Task: estimate the r²SCAN result for La₂NiPt₃Sb₄ in P4̄m2, #115.
Answer: DOS at EF with SOC 0.33 per eV per atom

Q: What does r²SCAN give for RhIr₃ in Cmmm, #65?
A: The DOS at EF with SOC is 0.98 per eV per atom and the cohesive energy including spin-orbit coupling is 6.13 eV/atom.

Task: estimate the r²SCAN result for Pd4Au2Bi3 in C2/m.
Answer: DOS at EF with SOC 0.29 per eV per atom

Task: estimate the r²SCAN result for RhIr₃Ge₄ in Pm, #6.
Answer: DOS at EF with SOC 0.50 per eV per atom

Q: What does r²SCAN give for La₃CuAu₂ in Cmmm, #65?
A: The DOS at EF with SOC is 0.73 per eV per atom.

Task: estimate the r²SCAN result for Th₂Ni₁₇ in P6₃/mmc, #194.
Answer: DOS at EF with SOC 1.11 per eV per atom

Task: estimate the r²SCAN result for BaPtAg2In4 in R-3m.
Answer: DOS at EF with SOC 0.38 per eV per atom

Q: What does r2SCAN+rVV10 give for MnTiTe₄ in P3̄m1, #164?
A: The DOS at EF with SOC is 0.53 per eV per atom.